DFT results

When SiC (P63mc) (wurtzite structure, in shear on (0001) along [2-1-10], other stresses relaxed) is calculated with r2SCAN, the ΔV/V_0 at shear strain γ = 21% is -0.6 %, the ΔV/V_0 at shear strain γ = 24.5% is -0.8 %, the ΔV/V_0 at shear strain γ = 28% is -1.2 %, the ΔV/V_0 at shear strain γ = 31.5% is -1.7 %, the ΔV/V_0 at shear strain γ = 35% is -2.2 % and the ΔV/V_0 at shear strain γ = 38.5% is -3.0 %.
When an N vacancy with added OH near the interface of Al2O3 on GaN(0001) (Ga-face GaN(0001)/Al2O3, interface no. 1, 1.5 Å on the GaN side) is calculated with TASK (remark: one site in one model; shallow levels aren't counted; the passivant doesn't stay bonded at the defect), the thermodynamically stable charge state for E_F at the GaN valence band maximum is 2 e and the stable defect charge state at E_F = E_C of GaN is 0.00 e.
We ran harmonic transition-state theory on r2SCAN+rVV10//rev-vdW-DF2 on the reaction Rh(C2H4)2(acac)* → Rh(C2H4)(acac)* + C2H4* on Rh(111) precovered with 23.5 B per nm² (1.57 nm² cell, acac: acetylacetonate) (remark: the same calculation in rev-vdW-DF2 missed its lab check on clean surfaces' barriers; an adsorbed state may be short-lived; the layer has a lower arrangement that the search missed; the surface itself rearranges; the search may have missed a lower arrangement of the layer; the slab's lower magnetic state isn't used; may be too fast, as any rise to the separated fragments isn't counted) and found that its log10 of the forward rate constant in s⁻¹ at 200 °C is 9.7, its log10 of the forward rate constant in s⁻¹ at 300 °C is 10.3 and its log10 of the forward rate constant in s⁻¹ at 400 °C is 10.7.
When the Cu_i-Zn_Al complex in α-aluminum(III) oxide (charge +1, spin 1/2, about C1 symmetry, nucleus: O with 3 Al at 1.86 to 2.07 Å, 1 Cu at 1.95 Å and 1 Zn at 2.13 Å, 1.95 Å from the atom with the most spin) is calculated with DD-PBE0 on HSE06 geometries, the isotropic ¹⁷O hyperfine constant A_iso is -35.4 MHz, the anisotropic ¹⁷O hyperfine coupling constant b (A∥ = a + 2b) is -14.0 MHz and the Voronoi atomic spin population ρ is 0.071 electrons.
We ran rev-vdW-DF2 on the band of the Si-O stretch of OH bonded to Si (mixed with the motion of the slab's own bonds; 4 modes per cell) at the reacting site before the step Mg-O-H* + HfCl4 → Mg-O-HfCl3* + HCl (earlier: MgCp2 binds at O-H and loses Cp as CpH, then H2O replaces the grafted group's Cp with OH, releasing CpH) on hydroxylated α-cristobalite SiO2(101) (single silanols, 4.9 OH/nm²) (simulation cell of 1.6 nm²) (remark: other bonds also changed, which the equation doesn't show) and found that its d_avg of the bonds involved in the stretching mode is 1.651 Å.
We ran r2SCAN-D4/SMD//B3LYP-D4 on the Si-Br cleavage reaction between the HF2⁻ anion and halogen-etched silicon in aqueous media (cluster model: SiH2(SiH3)-Br) (3 additional explicit water molecules, 1 M etchant, associative mechanism) (remark: this method missed its lab check; rough, as its top isn't a saddle) and found that its Gibbs free energy barrier at 25 °C (largest rise from the reactants or any preceding minimum) is 26.1 kJ/mol and its base-10 logarithm of the per-bond Eyring rate in s⁻¹ at 25 °C and an etchant concentration of 1 mol L⁻¹ is 8.2.
We ran LAK on r2SCAN geometries on a Ga atom (bonded to 4 O; 3.46 Å from the defect) at an O vacancy (charge +2; the missing O was bonded to 2 Ga and 2 Zn; nearest metals Ga at 1.8 Å, Ga at 2.0 Å, Zn at 2.1 Å, Zn at 2.6 Å and Zn at 3.4 Å) in a-GaZnO (Ga:Zn = 1:1) (remark: such values missed their lab check; a learned potential made the glass) and found that its C_Q (e²qQ/h) of ⁷¹Ga is 9.4 MHz.
We ran TASK on r2SCAN geometries on rhombohedral InGaZnO4 (R3m) with V substituting for 11.1% of the Ga (1.4×10²¹ dopants per cm³) (host crystal with unmixed Ga and Zn layers at its undoped r2SCAN lattice constants, regularly spaced neutral dopants on sites with mirror symmetry only, without spin-orbit effects) (remark: not checked against measurements; another form is close in energy, and other methods may prefer it) and found that its band-center energy of the second-lowest V d level in the majority-spin conduction band, referenced to the VBM is 5.54 eV, its second-lowest majority-spin V d resonant band minimum in the conduction band relative to the VBM is 5.24 eV, its second-lowest majority-spin V d CB-level top, E − E_VBM is 6.11 eV, its filling of the second majority-spin V d level counted up from the lowest, in the conduction band is 0.0 % and its V-projected weight of the second-lowest majority-spin V d level within the conduction band is 47 %.